crystal  space group  functional  result
C12H16Te2  P21  r2SCAN+rVV10  Te 5p PDOS per atom integrated over occupied states 3.8; occupied Te 5p band centre relative to the VBM -2.50 eV
W3NpRb2O12  R-3m  r2SCAN+U  Rb 4p PDOS per atom integrated over occupied states 6.0; occupied Rb 4p band centre relative to the VBM -10.67 eV; Np 6d PDOS per atom integrated over occupied states 1.4; occupied Np 6d band centre relative to the VBM -4.13 eV; Np 5f PDOS per atom integrated over occupied states 3.7; occupied Np 5f band centre relative to the VBM -0.91 eV
Zn3Au4AgBa2  P-4m2  r2SCAN meta-GGA  Ba 5p PDOS per atom integrated over occupied states 6.0; occupied Ba 5p band center relative to the Fermi level -13.85 eV; Ag 4d PDOS per atom integrated over occupied states 9.9; occupied Ag 4d band center relative to the Fermi level -4.76 eV; Au 5d PDOS per atom integrated over occupied states 9.8; occupied Au 5d band center relative to the Fermi level -4.65 eV
V2Pb3O8  P21/c  r2SCAN meta-GGA  Pb 6s PDOS per atom integrated over occupied states 1.8; occupied Pb 6s band centre relative to the VBM -5.22 eV; Pb 6p PDOS per atom integrated over occupied states 0.8; occupied Pb 6p band centre relative to the VBM -3.09 eV; V 3d PDOS per atom integrated over occupied states 3.0; occupied V 3d band centre relative to the VBM -3.14 eV
GaCuKF6  Pnma  r2SCAN+U  Ga 4p PDOS per atom integrated over occupied states 0.6; occupied Ga 4p band centre relative to the VBM -4.07 eV; F 2p PDOS per atom integrated over occupied states 5.6; occupied F 2p band centre relative to the VBM -2.64 eV
Y6C2OSe3  C2/m  r2SCAN meta-GGA  Se 4p PDOS per atom integrated over occupied states 4.6; occupied Se 4p band center relative to the Fermi level -4.48 eV
SnAl2La2  Cmcm  r2SCAN meta-GGA  La 5d PDOS per atom integrated over occupied states 2.1; occupied La 5d band center relative to the Fermi level -1.52 eV; La 4f PDOS per atom integrated over occupied states 0.1; occupied La 4f band center relative to the Fermi level -1.35 eV; Al 3p PDOS per atom integrated over occupied states 2.2; occupied Al 3p band center relative to the Fermi level -2.09 eV
RbEu(SeO4)2  C2/m  r2SCAN meta-GGA  Se 4p PDOS per atom integrated over occupied states 1.4; occupied Se 4p band centre relative to the VBM -5.29 eV; O 2p PDOS per atom integrated over occupied states 4.8; occupied O 2p band centre relative to the VBM -2.15 eV
InNa2Cs3I6  C2/m  r2SCAN+rVV10  Cs 5p PDOS per atom integrated over occupied states 6.0; occupied Cs 5p band centre relative to the VBM -8.13 eV; In 5s PDOS per atom integrated over occupied states 2.0; occupied In 5s band centre relative to the VBM -2.52 eV; In 5p PDOS per atom integrated over occupied states 1.0; I 5p PDOS per atom integrated over occupied states 5.6
Ni2CoW  Cmcm  r2SCAN meta-GGA  W 5d PDOS per atom integrated over occupied states 5.1; occupied W 5d band center relative to the Fermi level -3.75 eV; Co 3d PDOS per atom integrated over occupied states 7.8; occupied Co 3d band center relative to the Fermi level -2.58 eV; Ni 3d PDOS per atom integrated over occupied states 8.8; occupied Ni 3d band center relative to the Fermi level -2.60 eV
SrTm2S4  Pnma  r2SCAN meta-GGA  Tm 5d PDOS per atom integrated over occupied states 1.8; S 3p PDOS per atom integrated over occupied states 4.9; occupied S 3p band centre relative to the VBM -1.89 eV
ZnCu2Ti  F-43m  r2SCAN meta-GGA  Ti 3d PDOS per atom integrated over occupied states 3.3; occupied Ti 3d band center relative to the Fermi level -1.79 eV; Cu 3d PDOS per atom integrated over occupied states 9.7; occupied Cu 3d band center relative to the Fermi level -3.24 eV; Zn 3d PDOS per atom integrated over occupied states 9.9; occupied Zn 3d band center relative to the Fermi level -7.56 eV
Ti5Sb3S  P63/mcm  r2SCAN meta-GGA  Ti 3d PDOS per atom integrated over occupied states 3.1; occupied Ti 3d band center relative to the Fermi level -2.01 eV; Sb 5s PDOS per atom integrated over occupied states 1.5; occupied Sb 5s band center relative to the Fermi level -10.67 eV; Sb 5p PDOS per atom integrated over occupied states 3.7; occupied Sb 5p band center relative to the Fermi level -4.07 eV
OsCuAgCl6  P-31c  r2SCAN meta-GGA  Cl 3p PDOS per atom integrated over occupied states 5.4; occupied Cl 3p band centre relative to the VBM -4.15 eV
NiKAsF6  P3  r2SCAN+U  K 3p PDOS per atom integrated over occupied states 6.0; occupied K 3p band centre relative to the VBM -10.81 eV; Ni 3d PDOS per atom integrated over occupied states 8.1; occupied Ni 3d band centre relative to the VBM -2.29 eV; As 4s PDOS per atom integrated over occupied states 1.7; occupied As 4s band centre relative to the VBM -7.17 eV
Ag3PuCl2F6  C2/m  r2SCAN+U  Ag 4d PDOS per atom integrated over occupied states 9.9; occupied Ag 4d band center relative to the Fermi level -1.77 eV; Pu 6d PDOS per atom integrated over occupied states 1.2; occupied Pu 6d band center relative to the Fermi level -5.49 eV; Pu 5f PDOS per atom integrated over occupied states 4.4; occupied Pu 5f band center relative to the Fermi level -3.61 eV
Sr5Ge2Te2  Cmce  r2SCAN+rVV10  Te 5p PDOS per atom integrated over occupied states 5.4; occupied Te 5p band centre relative to the VBM -2.99 eV
Ga3YCa  Cmcm  r2SCAN meta-GGA  Y 4d PDOS per atom integrated over occupied states 1.9; occupied Y 4d band center relative to the Fermi level -1.66 eV; Ga 4s PDOS per atom integrated over occupied states 1.1; occupied Ga 4s band center relative to the Fermi level -6.55 eV; Ga 4p PDOS per atom integrated over occupied states 2.6; occupied Ga 4p band center relative to the Fermi level -2.16 eV
ReCs2O2S2  C2/c  r2SCAN+rVV10  S 3p PDOS per atom integrated over occupied states 4.7; occupied S 3p band centre relative to the VBM -3.21 eV
Sn4Pd6Sr  P-6m2  r2SCAN meta-GGA  Pd 4d PDOS per atom integrated over occupied states 9.4; occupied Pd 4d band center relative to the Fermi level -3.28 eV; Sn 5s PDOS per atom integrated over occupied states 1.4; occupied Sn 5s band center relative to the Fermi level -7.84 eV; Sn 5p PDOS per atom integrated over occupied states 2.7; occupied Sn 5p band center relative to the Fermi level -3.44 eV
Mn2Na2S3  C2/c  r2SCAN meta-GGA  Mn 3d PDOS per atom integrated over occupied states 5.4; occupied Mn 3d band centre relative to the VBM -2.34 eV; S 3p PDOS per atom integrated over occupied states 5.2; occupied S 3p band centre relative to the VBM -2.57 eV
Fr3TlAs2  Ibam  r2SCAN+rVV10  Tl 6s PDOS per atom integrated over occupied states 1.3; occupied Tl 6s band centre relative to the VBM -5.94 eV; Tl 6p PDOS per atom integrated over occupied states 1.8; As 4s PDOS per atom integrated over occupied states 1.7; occupied As 4s band centre relative to the VBM -9.36 eV; As 4p PDOS per atom integrated over occupied states 4.2
Heusler InCu2Pr  -  r2SCAN meta-GGA  In 5p PDOS per atom integrated over occupied states 2.5; occupied In 5p band center relative to the Fermi level -2.17 eV
C15H17N3O2  P-1  r2SCAN+rVV10  C 2p PDOS per atom integrated over occupied states 2.7; occupied C 2p band centre relative to the VBM -4.93 eV; H 1s PDOS per atom integrated over occupied states 0.7; occupied H 1s band centre relative to the VBM -5.19 eV; O 2p PDOS per atom integrated over occupied states 4.7; occupied O 2p band centre relative to the VBM -3.51 eV
Ga3IrHf2  Cm  r2SCAN meta-GGA  Hf 5d PDOS per atom integrated over occupied states 3.0; occupied Hf 5d band center relative to the Fermi level -2.65 eV; Ir 5d PDOS per atom integrated over occupied states 8.0; occupied Ir 5d band center relative to the Fermi level -3.17 eV; Ga 4s PDOS per atom integrated over occupied states 1.0; occupied Ga 4s band center relative to the Fermi level -7.47 eV
C8H10Cl2O4Pb2  P21/c  r2SCAN+rVV10  Pb 6s PDOS per atom integrated over occupied states 2.0; occupied Pb 6s band centre relative to the VBM -5.44 eV; Pb 6p PDOS per atom integrated over occupied states 0.9; occupied Pb 6p band centre relative to the VBM -3.17 eV; H 1s PDOS per atom integrated over occupied states 0.7; occupied H 1s band centre relative to the VBM -4.30 eV
MnCrP  Pnma  r2SCAN meta-GGA  Cr 3d PDOS per atom integrated over occupied states 5.2; occupied Cr 3d band center relative to the Fermi level -2.35 eV; Mn 3d PDOS per atom integrated over occupied states 6.0; occupied Mn 3d band center relative to the Fermi level -2.33 eV; P 3p PDOS per atom integrated over occupied states 3.8; occupied P 3p band center relative to the Fermi level -5.34 eV
MnCu2S3  Fdd2  r2SCAN meta-GGA  Cu 3d PDOS per atom integrated over occupied states 9.5; occupied Cu 3d band center relative to the Fermi level -2.45 eV; Mn 3d PDOS per atom integrated over occupied states 5.3; occupied Mn 3d band center relative to the Fermi level -2.96 eV; S 3p PDOS per atom integrated over occupied states 4.9; occupied S 3p band center relative to the Fermi level -3.60 eV
Pd6SrSi6  Ibam  r2SCAN meta-GGA  Pd 4d PDOS per atom integrated over occupied states 9.3; occupied Pd 4d band center relative to the Fermi level -4.04 eV; Si 3p PDOS per atom integrated over occupied states 2.8; occupied Si 3p band center relative to the Fermi level -4.42 eV
Y5Pd6In11  Cmmm  r2SCAN meta-GGA  In 5p PDOS per atom integrated over occupied states 2.2; occupied In 5p band center relative to the Fermi level -3.08 eV
Cr3Co2KS8  C2/m  r2SCAN meta-GGA  S 3p PDOS per atom integrated over occupied states 4.6; occupied S 3p band centre relative to the VBM -3.25 eV
PuPt4Au  F-43m  r2SCAN meta-GGA  Au 5d PDOS per atom integrated over occupied states 9.7; occupied Au 5d band center relative to the Fermi level -3.86 eV